{"formula": "Ba2AgSb", "sg": "Fm-3m", "case": "ε_biax = -0.5% in the (110) plane", "xc": "PBE", "remark": "doubtful: the gap is so narrow that the bands may be inverted", "direction-averaged hole mass mh (harmonic mean) [mₑ]": 0.211}